Computed values

DFT (r2SCAN) predicts that As2O8Sr3 (space group R-3m, No. 166) has a bulk modulus of 92 GPa.
DFT (r2SCAN) gives B2 CoHf (space group Pm-3m, No. 221) a bulk modulus of 151 GPa.
DFT (r2SCAN) predicts that N4Sc3Ta (space group Cmmm, No. 65) has a bulk modulus of 248 GPa.
DFT (r2SCAN) predicts that ZrRuGe (space group Ima2) has a bulk modulus of 193 GPa.
DFT (r2SCAN) predicts that Rh2SiZn (space group Fm-3m, No. 225) has a bulk modulus of 234 GPa.
DFT (r2SCAN) gives NbO7Y3 (space group C222_1, No. 20) a bulk modulus of 146 GPa.
DFT (r2SCAN) predicts that CHf4N3 (space group R-3m, No. 166) has a bulk modulus of 271 GPa.
DFT (r2SCAN) gives Ca2Ni6P5 (space group Pmmn) a bulk modulus of 106 GPa.
DFT (r2SCAN) predicts that Ni3FeS4 (space group P-43m) has a bulk modulus of 54 GPa.
DFT (r2SCAN) predicts that Co2GaTa (space group Fm-3m, No. 225) has a bulk modulus of 219 GPa.
DFT-PBEsol predicts that CNb2P MAX phase has a bulk modulus of 243 GPa.
DFT (r2SCAN) gives AlTh2 (space group I4/mcm, No. 140) a bulk modulus of 69 GPa.